{"compound": "HfTiGe2O8", "space_group": "I-4m2", "method": "r2SCAN meta-GGA", "remark": "doubtful: it includes the strain energy of another functional's geometry", "formation energy from the elements [eV per atom]": -2.63}
{"compound": "Cu2GaAlO4", "space_group": "P2/m", "method": "DFT (PBEsol)", "formation energy from the elements [eV per atom]": -1.77}
{"compound": "In2GaAlS5O", "space_group": "Cm", "method": "optB88-vdW", "remark": "doubtful: it includes the strain energy of another functional's geometry", "formation energy from the elements [eV per atom]": -0.98}
{"compound": "Co2Al9", "space_group": "P21/c", "method": "r2SCAN+rVV10", "remark": "doubtful: it includes the strain energy of another functional's geometry", "formation energy from the elements [eV per atom]": -0.28, "expt.": "formation enthalpy -330 kJ/mol"}
{"compound": "NdCr2Fe10", "space_group": "Immm", "method": "DFT (PBE)", "formation energy from the elements [eV per atom]": 0.04}
{"compound": "ordered GeS1.25Se0.75", "space_group": "Pm", "method": "PBE+D3(BJ)", "formation energy from the elements [eV per atom]": -0.27}
{"compound": "ordered WS0.25Se1.75", "space_group": "P3m1", "method": "PBE+D3(BJ)", "formation energy from the elements [eV per atom]": -0.60}
{"compound": "Pb2BiAsS6", "space_group": "C2/m", "method": "RPBE", "formation energy from the elements [eV per atom]": -0.18}